First-principles data

RPBE ΔSCF on r2SCAN+rVV10 geometries run on pristine tungsten (110) substrate, surface W atom (bonded to 10 W, and to N of the adsorbate; 0.1 Å above the adsorbate-free surface's top heavy atom) beside intact adsorbed pyrrole, adsorbed at a surface density of 0.88 × 10¹⁴ per cm² (remark: its lab check passed, but had no case like this) finished: W 4f7/2 core-level binding energy (CLBE, Fermi-level reference, aligned to one measured peak) = 31.43 eV, W 4f7/2 core-level shift with respect to the substrate line = 0.04 eV